Calculated properties

Task: estimate the DFT-r2SCAN result for substitutional Sn on Al sites at the (101)[010] symmetric tilt grain boundary of θ-phase CuAl₂ (areal solute density 1/0.92 nm⁻²) (remark: not checked against measurements; a lower structure of the clean boundary exists).
Answer: energy change on moving the solute from a substitutional site in bulk CuAl₂ to the most stable segregation site -0.38 eV